crystal & space group & case & functional & remark & result & lab value \\
\hline
MgLu2TiO6 & P4/mmm & on the lattice of MgLa2TiO6 & DFT (PBE) & - & hole mass (harmonic mean over directions) 1.338 m_e & - \\
MoWSe6 & #99 & - & PET-MAD-S 1.6 (machine-learned potential) & doubtful: it relaxed to a cell whose proportions differ from the given one's by over 8% & volume 32.2 Å³/atom & - \\
MgO & P4/mmm & - & DFT-LDA & - & computed band gap 1.81 eV & MgO (rocksalt, Fm-3m): band gap 7.5 eV (approximate value) \\
fluorite cadmium(II) fluoride & #225 & - & HSE06@PBE & - & computed band gap 5.30 eV & band gap 8.0 eV (cubic fluorite) \\
CdBa & #221 & - & MACE-MPA-0 (machine-learned potential) & - & volume 38.3 Å³/atom & - \\
NaLiCl2 & P4/mmm & -1.5% biaxial strain in the (001) plane & DFT (PBE) & - & strain normal to the (001) plane 0.955 % & - \\
cubic cesium calcium chloride & - & -1.5% biaxial strain in the (110) plane & DFT (PBE) & - & volume 32.0 Å³/atom & - \\
AlBN2 & #187 & at 1 GPa & MACE-MPA-0+D3(BJ) (machine-learned potential) & - & volume 11.1 Å³/atom & - \\